Compound; Symmetry; System; Theory; Remark; Result
originally bare (0001) face of alpha-Al2O3 after uptake of 0.7 HF molecules per square nanometer; -; reaction HF(g) → HF(surface, split or whole), simulation cell with a 1.37 nm² cross-section parallel to the surface; RPBE//r2SCAN+rVV10; not checked against measurements; mean reaction energy between zero coverage and this coverage -2.06 eV
In-Ga-Zn oxide (amorphous, 1:3:2 metal atomic ratio); -; "O atom (neighbours Ga at 1.83 Å (which has 3 O), In at 2.07 Å (5 O), In at 2.28 Å (6 O); 3.05 Å from the defect) at an O vacancy (charge +1; the missing O was bonded to 1 In and 2 Ga; nearest metals Ga at 1.8 Å, Ga at 1.8 Å, In at 2.5 Å, Ga at 3.0 Å and Zn at 3.2 Å)"; DFT-r2SCAN; "a learned potential made the glass; this form is never the stable one in HSE06"; "s-orbital spin population in the atom's PAW sphere 0.004 electrons; p contribution to the atom's net spin in its projector augmented-wave (PAW) sphere 0.073 electrons"
ZnO (P63mc) with Mo on 6.25% of the Zn sites (2.6×10²¹ cm⁻³); -; periodic array of neutral dopants, at the undoped r2SCAN lattice, no spin-orbit coupling; DFT-r2SCAN; the same calculation in HSE06 missed its lab check; "optical effective mass for E ∥ c (pure host, rigid bands, equal electron count) 0.570 m_0; m*_opt ⊥ c (undoped host, rigid bands, same n) 0.592 m_0"
an isolated pair of neutral Rb atoms; -; lowest electronic state found, head-on collision, by centre-of-mass energy; scalar-relativistic Hartree-Fock; not checked against measurements; "classical turning point at 1 eV 3.009 Å; classical turning point at 3 eV 2.453 Å; classical turning point at 10 eV 1.987 Å; classical turning point at 30 eV 1.607 Å; classical turning point at 100 eV 1.212 Å; classical turning point at 300 eV 0.899 Å"
Si(100)-(2×1), with one H on each dimer atom, then modified (added HCl: 0.8 per nm²); -; recoil ejection of SiH2 from the surface, kick along the outward normal to the group SiH2 as a whole, which has 2 Si-Si bonds to the surface and whose Si lies 1.78 Å below the highest atom, 1.18 nm² cell at 0 K, one trajectory after a recoil of 6.438 eV; r2SCAN molecular dynamics; -; greatest atomic displacement in the substrate at the instant the recoiling SiH2 escapes 0.68 Å
Si2 Ti1; Fddd; Ti randomly substituted for Si, Si-site fraction 9%, overall site fraction 6.2/100; DFT-PBEsol; -; "typical Ti–Ti nearest-neighbor distance 2.76 Å; typical nearest-neighbor distance from Ti to Si 2.54 Å; typical Si–Si nearest-neighbor distance 2.52 Å"
Al1 Ni3; Pm-3m; O interstitial, at 1 bar O2, assuming no compound formation; PBEsol on rescaled r2SCAN geometries; "not checked against measurements; run without spin, though r2SCAN would give the crystal moments"; log₁₀ solubility of O (O/host atomic ratio) at 800 °C -2.9
NHNH/Ru(0001) adsorption system; -; -; RPBE//rev-vdW-DF2; the same calculation in rev-vdW-DF2 missed its lab check; "adsorption energy ΔE_ads (exothermic negative) -1.64 eV; formation energy relative to NH3(g) and H2(g) 1.61 eV"
gaseous BFCl2; -; name: dichlorofluoroborane; CCSD(T)//ωB97X-D3(BJ); not checked against measurements; "adiabatic electron affinity 0.16 eV; negative-ion vertical detachment energy 1.70 eV"
gas-phase ligand exchange between SiH(CH3)3 and Al(CH3)3 to form Si(CH3)4 and AlH(CH3)2; -; -; ωB97M-V//ωB97X-D3(BJ); -; "Eckart tunnelling correction κ for the highest-energy TS at 100 °C 1; Eckart tunnelling correction κ for the highest-energy TS at 200 °C 1; Eckart tunnelling correction κ for the highest-energy TS at 300 °C 1; Eckart tunnelling correction κ for the highest-energy TS at 400 °C 1"
product complex of the gas-phase ligand exchange Ir(acac)(CO)2 + Zn(C2H5)2 → Ir(C2H5)(CO)2 + Zn(C2H5)(acac); -; "singlet; acac: acetylacetonate"; ωB97X-D3(BJ); -; "Ir–O distance (bond broken in the reaction) 2.13 Å; bond order (Mayer) of the Ir–O bond broken on going from reactants to products 0.19; Zn–C distance (bond broken in the reaction) 2.91 Å; bond order (Mayer) of the Zn–C bond broken on going from reactants to products 0.09; r(Ir–C) for the bond made in the reaction 2.13 Å; Ir-C MBO (bond formed on reaction) 0.82"
Ag2 Al1 Sc1; Fm-3m; -; RPBE; not checked against measurements; ρ₀λ figure of merit in the constant-mean-free-path approximation 14.3 ×10⁻¹⁶ Ω m²
elementary step cyclo[CH(CH2CH3)CH2CH2CH2CH2]_ads → cyclo[C(CH2CH3)CH2CH2CH2CH2]_ads + H_ads at the Si-terminated NiSi2(111) surface; -; -; harmonic transition-state theory on RPBE//rev-vdW-DF2; -; "log10 of the reverse rate constant in s⁻¹ at 300 °C, per site at unit coverages -1.5; log10 of the probability of reaction per surface impingement from the gas at 300 °C -23.3"
gaseous BHCl2; -; name: dichloroborane; PBE0-D3(BJ)//ωB97X-D3(BJ); -; "vertical IE 11.63 eV; IE_ad 11.08 eV"
ordered Hf0.5Zr0.5O2; Pc; O monovacancy, polar orthorhombic phase, Hf and Zr in alternate (001) planes, charge -1, spin 1/2, on the O site with 2 Hf and 2 Zr at a mean 2.19 Å, about C1 symmetry, nucleus: O with 2 Zr at 2.01 to 2.22 Å and 1 Hf at 2.08 Å, 2.22 Å from the atom with the most spin; r2SCAN on HSE06 geometries; -; "quadrupolar coupling constant χ of oxygen-17 1.53 MHz; ∫(ρ↑ − ρ↓) dV over the atom's Voronoi cell 0.047 electrons"
the gas-phase reaction Ga(allyl)Cl2 → GaCl2 + allyl; -; -; r2SCAN-D4//PBE0-D3(BJ); not checked against measurements; bond strength as the dissociation enthalpy at T = 298 K 214.6 kJ/mol